Calculated properties

Q: What does HSEsol give for W2Nb2VCr3C6 [Pm] (remark: doubtful: it includes the strain energy of another functional's geometry)?
A: The enthalpy of mixing ΔH_mix from the R3m end members WNbV2C3 and WNbCr2C3 is 93.81 meV atom⁻¹.